Calculated properties

Formula, System, Method, Remark, Result
homogeneous gas-phase silylation step CoCl₂ + SiH₂Cl₂ → Co(SiHCl₂)Cl + HCl, -, CCSD(T)//ωB97X-D3(BJ), "not checked against measurements; the saddle lies below the separated products; its basis overbinds saddles with such heavy atoms, so the barrier is probably too low", "ΔH_act at 298 K (quartet PES, separated reactants as zero) 130.1 kJ mol⁻¹"
gas-phase reaction Si(CH₃)₄ + HI → SiI(CH₃)₃ + CH₄, -, PW6B95-D3(BJ)//ωB97X-D3(BJ), the same calculation in ωB97M-V missed its lab check on activation energies, enthalpy of the singlet transition state relative to the separated reactants at 298 K 128.3 kJ mol⁻¹
the gas-phase reaction HfCp2Cl2 + cyclo[OSiH2OSiH2OSiH2] → Hf(OSiH2OSiH2OSiH2(cyclo[CHCHCHCHCH]))CpCl2, second reactant: a molecular model of a siloxane ring of three Si; surface modeled: silica, PW6B95-D3(BJ)//ωB97X-D3(BJ), "not checked against measurements; another of the model's groups binds in the highest saddle, which may lie too low", enthalpy of the singlet transition state relative to the separated reactants at 298 K 133.0 kJ mol⁻¹
HfF₄ + SiH(CH₃)₃ → HfHF₃ + SiF(CH₃)₃ (gas-phase ligand exchange), -, PBE0-D3(BJ)//ωB97X-D3(BJ), not checked against measurements, enthalpy of the singlet transition state relative to the separated reactants at 298 K 75.3 kJ mol⁻¹
"gas-phase protolysis of the Ru–Cp bond in Ru(C2H5)Cp(CO)2 by HBr, giving Ru(C₂H₅)Br(CO)₂ + CpH", -, PBE0-D3(BJ)//ωB97X-D3(BJ), the same calculation in ωB97M-V missed its lab check on activation energies, enthalpy of the singlet transition state relative to the separated reactants at 298 K 106.7 kJ mol⁻¹
gas-phase reaction Al(CH₃)(NH₂)₂ + NH₃ → Al(NH₂)₃ + CH₄, -, CCSD(T)//ωB97X-D3(BJ), the same calculation in ωB97M-V missed its lab check on activation energies, enthalpy of the singlet transition state relative to the separated reactants at 298 K 51.8 kJ mol⁻¹
gas-phase protolysis Hf(N(CH3)2)3Cp + N2H4 → Hf(N(CH3)2)2(NH2NH)Cp + HN(CH3)2, -, ωB97M-V//ωB97X-D3(BJ), this method missed its lab check on activation energies, enthalpy of the singlet transition state relative to the separated reactants at 298 K 9.5 kJ mol⁻¹
the gas-phase oxidative addition Ir(acac)(CO)2 + H2S → IrH(acac)(SH)(CO)2, acac: acetylacetonate, r²SCAN-D4//ωB97X-D3(BJ), the same calculation in ωB97M-V missed its lab check on activation energies, enthalpy of the singlet transition state relative to the separated reactants at 298 K 63.9 kJ mol⁻¹